Simulation summary

24R-SiC in R3m, -1.5% biaxial strain in the (0001) plane
functional: DFT (PBEsol)
strain normal to the (0001) plane: 0.328 %

Al₂Ni₂CoTi in P3m1, #156, +1% biaxial strain in the (0001) plane
functional: DFT (PBE)
strain normal to the (0001) plane: -0.566 %

Zn₅S₃SeTe in R3m, #160, -2.4% biaxial strain in the (0001) plane
functional: DFT (PBE)
strain normal to the (0001) plane: 1.452 %

Zr₂Hf₂C₃N in R3̄m, #166, -3.6% biaxial strain in the (0001) plane
functional: DFT (PBEsol)
strain normal to the (0001) plane: 2.044 %

tridymite-type aluminum phosphate in P6₃mc, #186, -1.2% biaxial strain in the (0001) plane
functional: DFT (PBE)
strain normal to the (0001) plane: 1.014 %

Al3As2Sb in P3m1, -0.5% biaxial strain in the (0001) plane
functional: DFT (r2SCAN)
strain normal to the (0001) plane: 0.216 %

LuYO₃ in P3m1, #156, +3% biaxial strain in the (0001) plane
functional: DFT (PBE)
strain normal to the (0001) plane: -3.254 %

WGa₃In₃O₁₂ in R3, #146, -2% biaxial strain in the (0001) plane
functional: DFT (PBE)
strain normal to the (0001) plane: 2.076 %

wurtzite gallium phosphide in P6₃mc, #186, +0.75% biaxial strain in the (0001) plane
functional: DFT (r2SCAN)
strain normal to the (0001) plane: -0.250 %

HfSrCO in R3m, #160, -0.8% biaxial strain in the (0001) plane
functional: DFT (PBE)
strain normal to the (0001) plane: 0.363 %

TiZr₂Hf₂N₅ in R3̄m, #166, +1% biaxial strain in the (0001) plane
functional: DFT (PBEsol)
strain normal to the (0001) plane: -0.832 %

Ti₈C₅ in R3̄m, #166, +1.5% biaxial strain in the (0001) plane
functional: DFT (PBEsol)
strain normal to the (0001) plane: -0.833 %

GeSb2SeTe3 in R3m, -1.5% biaxial strain in the (0001) plane
functional: rVV10
strain normal to the (0001) plane: 1.725 %

GaIn₃Se₂S₂ in P3m1, #156, +3% biaxial strain in the (0001) plane
functional: PBE+D3(BJ)
strain normal to the (0001) plane: -2.085 %

Sc2In2AlN5 in R3m, +0.8% biaxial strain in the (0001) plane
functional: DFT (PBEsol)
strain normal to the (0001) plane: -0.383 %

AuNiMn₂Sb₂ in R3m, #160, -0.5% biaxial strain in the (0001) plane
functional: DFT (PBE)
strain normal to the (0001) plane: 0.474 %

1T-titanium disulfide, +1% biaxial strain in the (0001) plane
functional: r²SCAN+rVV10
strain normal to the (0001) plane: -0.476 %

AgK₅S₃ in P6̄2m, #189, +1.5% biaxial strain in the (0001) plane
functional: DFT (PBE)
strain normal to the (0001) plane: -0.018 %

Ta2Ru2Ni3Si8 in R3m, +1% biaxial strain in the (0001) plane
functional: DFT (PBEsol)
strain normal to the (0001) plane: -1.069 %

sodium selenite in P321, #150, +1.5% biaxial strain in the (0001) plane
functional: DFT (PBEsol)
strain normal to the (0001) plane: -0.804 %

Sn₂S₃Se in P3m1, #156, +0.5% biaxial strain in the (0001) plane
functional: PBE+D3(BJ)
strain normal to the (0001) plane: -0.388 %

FeTiLa₂O₆ in R3̄, #148, +2% biaxial strain in the (0001) plane
functional: DFT (PBEsol)
strain normal to the (0001) plane: -1.920 %

WSSe in P6̄m2, #187, +1.5% biaxial strain in the (0001) plane
functional: PBE+D3(BJ)
strain normal to the (0001) plane: -0.514 %

Hg₂AsI in R3m, #160, +0.8% biaxial strain in the (0001) plane
functional: DFT (PBEsol)
strain normal to the (0001) plane: -0.463 %